KBaMg3P3 (space group P4/nmm) was studied in LAK, where its density ρ equals 2.91 g cm⁻³ and its energy above the convex hull of competing phases equals 29 meV atom⁻¹. Eu2SiSe4 (space group #122) was studied in r2SCAN+rVV10, where its computed minimum direct band gap equals 0.12 eV. Within DFT-PBE, Na2(OH)I (space group #11) is found to have a density ρ of 2.58 g cm⁻³, an energy above the convex hull of competing phases of 22 meV atom⁻¹ and a cohesion energy of 3.06 eV per atom. Hf9NiIr3Al (space group #194) was studied in the learned potential PET-OMATPES, at its own relaxed structure and not DFT's, where its volume V after geometry optimisation with a machine-learned force field equals 18.72 Å³ per atom, its ML-potential energy of formation for structures optimised with the same potential equals -0.637 eV per atom and its machine-learned force field energy above the hull of competing phases at MLFF-optimised geometries equals 60 meV atom⁻¹.